First-principles data

When V_In–3H complex near the interface of a-HfO₂ on a-In₂O₃ (a-In₂O₃ side of interface 1, d = 3.0 Å) is calculated with HSE (remark: one site in one model; a metastable level; the glass itself may hold the carrier; this method missed its lab check), the (+3/+2) charge transition level above the VBM of amorphous In₂O₃ is 0.68 eV and the (+1/0) charge transition level above the VBM of amorphous In₂O₃ is 0.72 eV.